{"compound": "CoNiCu4", "space_group": "Cm", "system": "(010) surface, 3.7 Å film", "method": "HSE06 hybrid DFT", "net magnetization [μB/atom]": 0.50}
{"compound": "UCuGa", "space_group": "P63/mmc", "system": "(10-10) surface, 11.9 Å film", "method": "PBEsol+SOC", "net magnetization [μB/atom]": 0.74}
{"compound": "KMnF₃", "system": "thin film exposing the (100) face, ca. 9 Å thick", "method": "HSE12", "remark": "not the ground state", "net magnetization [μB/atom]": 1.00}
{"compound": "Fe₇GaAl₄ (101̄0) surface", "space_group": "P3̄m1, trigonal", "system": "7.0 Å slab", "method": "r2SCAN meta-GGA", "remark": "doubtful: the cells may differ in a second way, such as a distortion that only some of them made, so their differences needn't come from the stated change", "net magnetization [μB/atom]": 1.39}
{"compound": "MnIr2Al3", "space_group": "P4/mmm", "method": "HSE12", "net magnetization [μB/atom]": 0.56}
{"compound": "Fe₅Co₆Al", "system": "thin film exposing the (001) face, ≈12-Å-thick layer, film plane {110} in the underlying cubic frame, outermost Co exchanged for Ir", "method": "r2SCAN meta-GGA", "net magnetization [μB/atom]": 1.86}
{"compound": "ZrAu2", "system": "(100) film, about 7 Å thick, with Cu for the outermost Au", "method": "DFT (PBEsol)", "net magnetization [μB/atom]": 0.14}
{"compound": "Np₂NSb (112̄0) surface", "space_group": "R3̄m, rhombohedral", "system": "10.0 Å slab", "method": "DFT-LDA", "net magnetization [μB/atom]": 1.91}
{"compound": "Ca₂ScOsO₆ (010) surface", "space_group": "P2₁/c, monoclinic", "system": "11.2 Å slab", "method": "r2SCAN meta-GGA", "remark": "not the ground state", "net magnetization [μB/atom]": 0.30}
{"compound": "AgCuF3", "space_group": "Pnma", "system": "(100) surface, 8.3 Å film", "method": "HISS", "remark": "doubtful", "net magnetization [μB/atom]": 0.20}
{"compound": "Sc5Co4Ga", "space_group": "P4/mmm", "method": "r2SCAN meta-GGA", "net magnetization [μB/atom]": 0.15}
{"compound": "Hf₃MnIr₂ (110) surface", "space_group": "P4/mmm, tetragonal", "system": "6.9 Å slab", "method": "HSE06 hybrid DFT", "net magnetization [μB/atom]": 0.46}